DFT results

When Sc$_2$SbBi(010) (Pbcm, #57) (10.8 Å slab) is calculated with r2SCAN, the WF is 4.70 eV. We ran PBEsol on TaRh$_6$Pt$_5$(010) (Cmmm, #65) (17.4 Å slab) and found that its WF is 5.29 eV. When ZrV$_3$C$_4$(11-20) (R-3m, #166) (6.0 Å slab) is calculated with LDA, the WF is 3.85 eV. We ran MS-PBEl on a thin (100)-oriented layer of MgPt$_2$In (approximately 8 Å in thickness, {110}-oriented in the parent tetragonal frame, aluminum in place of the outermost indium) and found that its WF is 4.28 eV. When SrZn$_3$(100) (C2/m, #12) (15.2 Å slab) is calculated with PBEsol, the WF is 3.06 eV. When Sc$_4$ZrPd$_5$(110) (P4/mmm, #123) (6.8 Å slab) is calculated with HSE06, the WF is 3.61 eV. We ran PBEsol on Au$_2$Al(001) (I4$_1$/amd, #141) (11.4 Å slab) and found that its WF is 4.70 eV. We ran r2SCAN on Ce$_2$Si$_7$(110) (Cmmm, #65) (22.8 Å slab) and found that its WF is 4.32 eV.